OFR2 run on IrNiSn4 (space group P4/mmm) finished: density of states N(E) averaged over approximately EF ± 0.2 eV = 0.325 states/eV per atom